tetragonal BaFe2TiO6 (space group P4/mmm) by PBEsol (remark: doubtful) -> enthalpy of formation -1.8 eV per atom
monoclinic ordered Mg0.125Zn0.875Te (space group Pm) by PBE+D3(BJ) (remark: doubtful: it includes the strain energy of another functional's geometry) -> enthalpy of formation -0.4 eV per atom
CaRuO3 (space group Imma) by r2SCAN (remark: doubtful) -> enthalpy of formation -2.0 eV per atom
trigonal Ga3AlN3Sb (space group P3m1) by LDA -> enthalpy of formation -0.5 eV per atom
tetragonal Au2TiMoO6 (space group P4/mmm) by PBE -> enthalpy of formation -1.3 eV per atom
tetragonal LuRbTe2 (space group I4/mcm) by vdW-DF-C09 (remark: doubtful: it includes the strain energy of another functional's geometry) -> enthalpy of formation -1.2 eV per atom
tetragonal ordered W0.5Mo0.5GeSi (space group P4mm) by SCAN -> enthalpy of formation -0.2 eV per atom
Mg4Ga2O7 (space group P63/mmc) by SevenNet-l3i5 (machine-learned potential) -> enthalpy of formation -2.3 eV per atom